Within DFT-r2SCAN, Ni3Cu3Sn2 (R-3m) (remark: doubtful: it includes the strain energy of another functional's geometry) is found to have a formation energy of -0.01 eV per atom.

RuCu2 (Fm-3m) was studied in PET-OMat-S (machine-learned potential), where its formation energy equals 0.91 eV per atom.

Hf2Ti2N3 (R3m) was studied in MACE-MPA-0 (machine-learned potential), where its formation energy equals -1.54 eV per atom.

Ba3ZrHf2O9 (P-3m1) was studied in DFT-PBE (remark: doubtful: it includes the strain energy of another functional's geometry), where its formation energy equals -3.38 eV per atom.

Mo6GaP (Pm-3) was studied in rev-vdW-DF2 (remark: doubtful: it includes the strain energy of another functional's geometry), where its formation energy equals -0.19 eV per atom.

AgAs3 (Pm-3m) was studied in DFT-PBE, where its formation energy equals 0.44 eV per atom.

Within PBE+U, SrAgNiF6 (P-31c) is found to have a formation energy of -2.63 eV per atom.

Pb3STe2 (P-3m1) was studied in DFT-r2SCAN (remark: doubtful: it includes the strain energy of another functional's geometry), where its formation energy equals -0.54 eV per atom.

Within DFT-PBE, Sr3NbZr2O9 (P4/mmm) is found to have a formation energy of -3.12 eV per atom.

GaSc2BBi4 (P3m1) was studied in PET-OMat-S (machine-learned potential), where its formation energy equals 0.25 eV per atom.

TlVC2 (R3m) was studied in LAK (remark: doubtful: it includes the strain energy of another functional's geometry), where its formation energy equals 0.97 eV per atom.

Mg2Zn2S3Se (P3m1) was studied in DFT-PBE, where its formation energy equals -1.06 eV per atom.